DFT results

half-Heusler HoPdBi | r²SCAN | L* (CIELAB colour): 74 | CIELAB red-green coordinate a*: -1 | CIE b*: 1 | C*ab: 1
monoclinic MnNbO3F [#11] | r2SCAN+U | average QTAIM atomic volume of Mn: 10.6 Å^3 | average QTAIM atomic volume of Nb: 9.5 Å^3 | average QTAIM atomic volume of O: 14.5 Å^3 | average QTAIM atomic volume of F: 13.6 Å^3
tetragonal MgRhPt2 [#123] | r²SCAN | unscreened Drude plasma energy: 6.32 eV | minimum unscreened plasma energy over polarizations: 5.91 eV | energy of the lowest plasmon mode: 19.67 eV | localized surface plasmon resonance quality factor −ε1/ε2 at 633 nm: 1.0 | fraction of incident sunlight absorbed by an opaque specimen: 26 % | visible light transmittance of a 10 nm film: 20 %
ScZr2Rh [Immm] | r²SCAN | imaginary part of the interband dielectric function at 3 eV: 13 | imaginary part of the interband dielectric function at 5 eV: 11
monoclinic Pd8AgBi2 [#12] | r²SCAN | Pd 4d electron count per atom (filled states): 9.4 | centroid of the occupied Pd 4d PDOS (EF = 0): -2.42 eV | Ag 4d electron count per atom (filled states): 9.8 | centroid of the occupied Ag 4d PDOS (EF = 0): -4.20 eV | Bi 6s electron count per atom (filled states): 1.7 | centroid of the occupied Bi 6s PDOS (EF = 0): -11.17 eV
monoclinic MnSe3O9 [#9] | r2SCAN+U | hole effective mass mh* at 17° from [100]: 21 m0
tetragonal CaPdPtSi2 [#119] | r²SCAN | average net Bader charge per Ca atom: 1.43 e | average net Bader charge per Pd atom: -0.73 e | average net Bader charge per Pt atom: -1.42 e | average net Bader charge per Si atom: 0.36 e
rhombohedral Ag4Sn3Se8 [#166] | r2SCAN+rVV10 | atomic volume: 24.5 Å³ per atom
rhombohedral CsTl2AcBr6 [#146] | HSE | computed band gap Eg: 4.60 eV
Y8Te4SeS3 [R-3m] | r2SCAN+rVV10 | average QTAIM atomic volume of Y: 16.4 Å^3 | average QTAIM atomic volume of Te: 39.2 Å^3 | average QTAIM atomic volume of Se: 30.8 Å^3 | average QTAIM atomic volume of S: 27.9 Å^3
Ba4Mg3Au2 [C2/m] | r²SCAN | average net Bader charge per Ba atom: 0.89 e | average net Bader charge per Mg atom: 0.42 e | average net Bader charge per Au atom: -2.40 e
Zr2O(AsO4)2 [C2/m] | r²SCAN | C44: 20.3 GPa | C55: 49.8 GPa | C66: 28.5 GPa | C15: -16.4 GPa | C25: 9.8 GPa | C35: -31.9 GPa
monoclinic Na3SnAs3 [#8] | HSE | computed band gap Eg: 0.00 eV
Sr2ZrNbO6 [Fm-3m] | r²SCAN | 450 nm reflectance: 7 % | 550 nm reflectance: 6 % | 633 nm reflectance: 1 % | 650 nm reflectance: 0.0 %
S2I2O11 [Pna21] | r2SCAN+rVV10 | atomic volume: 14.3 Å³ per atom
orthorhombic ZnNiHfO4 [#74] | r2SCAN+U | bulk-to-shear modulus ratio: 2.53 | speed of sound (longitudinal): 5.83 km/s | vt: 2.97 km/s | average sound velocity: 3.33 km/s | ΘD: 439 K | glass limit of κ_lat: 1.3 W/(m K)
monoclinic CdMnPa2O8 [#5] | HSE | computed band gap Eg: 3.03 eV
tetragonal Sc2CrRh9 [#123] | r²SCAN | net magnetic moment μ: 0.00 μ_B/atom
monoclinic rhodium(III) iodide [#12] | r2SCAN+rVV10 | C11: 60.2 GPa | C12: 17.7 GPa | C13: 8.4 GPa | C22: 60.7 GPa | C23: 8.6 GPa | C33: 26.5 GPa
monoclinic CaBeOsO5 [#15] | r²SCAN | ΔEf: -2.13 eV/atom
monoclinic Cu2PtO5 [#15] | r²SCAN | atomic volume: 10.2 Å³ per atom
orthorhombic KPSe2S [#71] | r2SCAN+rVV10 shifted to the HSE06 gap | computed energy difference ΔE (absorption onset minus band gap): 0.31 eV | optical absorption edge at 10 μm⁻¹ (direct transitions only): 2.98 eV | absorption coefficient at 589 nm from direct transitions: 0.74 per μm | photovoltaic efficiency limit of a 0.5 μm film from direct optical transitions: 18.9 %
monoclinic Fe5Ni5Ir2 [#12] | r2SCAN + SOC | magnetocrystalline anisotropy energy per unit volume: 8.21 MJ/m³ | magnetocrystalline anisotropy energy: 0.73 meV per magnetic atom | magnetocrystalline anisotropy field μ₀H_A: 13 T | magnetic hardness parameter κ: 1.98 | upper bound on (BH)_max: 524 kJ/m³ | spin magnetization μ₀M: 1.62 T
monoclinic Ba2ThMg2Bi4 [#12] | r2SCAN+rVV10 | bulk-to-shear modulus ratio: 1.71 | speed of sound (longitudinal): 3.10 km/s | vt: 1.77 km/s | average sound velocity: 1.97 km/s | ΘD: 179 K | glass limit of κ_lat: 0.35 W/(m K)
monoclinic BaCaGa [#12] | r²SCAN | imaginary part of the interband dielectric function at 0.5 eV: 49 | imaginary part of the interband dielectric function at 0.75 eV: 31 | imaginary part of the interband dielectric function at 1 eV: 27 | imaginary part of the interband dielectric function at 1.25 eV: 21 | imaginary part of the interband dielectric function at 1.5 eV: 16 | imaginary part of the interband dielectric function at 2 eV: 10
cubic GaTh4Se3 [#221] | r2SCAN+rVV10 | average net Bader charge per Ga atom: -1.77 e | average net Bader charge per Th atom: 1.64 e | average net Bader charge per Se atom: -1.60 e
hexagonal Fe3InSn5 [#191] | r²SCAN | density of states at the Fermi level: 0.36 per eV per atom
tetragonal Pr2Re3Si5 [#128] | r²SCAN | atomic volume: 17.5 Å³ per atom
orthorhombic YGa2Sn2 [#63] | r²SCAN | computed electronic band gap Eg with SOC included: 0.00 eV
orthorhombic La2Ag4Al5 [#69] | r²SCAN | zz component of the La electric-field-gradient tensor in its principal axis system: 8.39 ×10²¹ V/m² | ηQ(La): 0.18 | absolute value of the nuclear quadrupole coupling constant of lanthanum: 41.8 MHz | maximum lanthanum nuclear quadrupole resonance (NQR) frequency: 8.92 MHz | zz component of the Ag electric-field-gradient tensor in its principal axis system: -7.12 ×10²¹ V/m² | ηQ(Ag): 0.19
HoMgSn [I4/mmm] | r²SCAN | ratio of absorption cross-section to particle volume for a small sphere suspended in water at wavelengths of 400 to 700 nm: 14 μm²/μm³ | ratio of absorption cross-section to particle volume for a small sphere suspended in water at wavelengths of 700 to 1350 nm: 7.1 μm²/μm³
rhombohedral Na3Y3NpTe8 [#166] | r2SCAN+rVV10 shifted to the HSE06 gap | ordinary index no at 589 nm (E ⊥ c): 3.05 | index of refraction for c-polarized light (589 nm): 2.75